RhSb (Pnma); r2SCAN; density: 10.01 g/cm³; energy above competing phases: -69 meV/atom; cohesive energy: 4.52 eV/atom; states at Fermi level: 0.37 per eV per atom [expt.: density = 10.27 g/cm³ (X-ray density)]
chalcopyrite CuGaSe2 (I-42d); r2SCAN; density: 5.54 g/cm³; energy above competing phases: -42 meV/atom; cohesive energy: 3.52 eV/atom [expt.: density = 5.56 g/cm³ (chalcopyrite), cohesive energy = 3.456 eV per atom (heat of atomization)]